DFT results

According to r²SCAN+rVV10, the band of the bend of CH bonded to two C and Hf (mixed with the C-C stretch of CH bonded to two C and Hf; the highest in wavenumber of 6 such; 2 modes per cell) at the reacting site after the step Si-H* + HfCp(NMe2)3 → Si-Hf(C5H5)(NMe2)2* + HNMe2 on hydrogen-terminated silicon (100)-(2×1) with one hydrogen atom at each end of every dimer (cell covering 1.2 square nanometres) (remark: the product may have lower forms) has a harmonic vibrational frequency of the band's lowest mode of 1459 1/cm and a position of the band's highest-lying mode in the harmonic approximation of 1464 1/cm. At the r²SCAN+rVV10 level, the band of the umbrella of CH3 bonded to C (3 modes per cell) at the reacting site after the step N-H* + Hf(NEtMe)4 → N-Hf(NEtMe)3* + HNEtMe on low-cristobalite SiO₂(101) (NH₂ coverage: 4.9 nm⁻²) (cell covering 1.6 square nanometres) (remark: such values missed their lab check in r2SCAN+rVV10; one of several forms of this termination; the product may have lower forms) shows a harmonic vibrational frequency of the band's lowest mode of 1380 1/cm and a position of the band's highest-lying mode in the harmonic approximation of 1397 1/cm.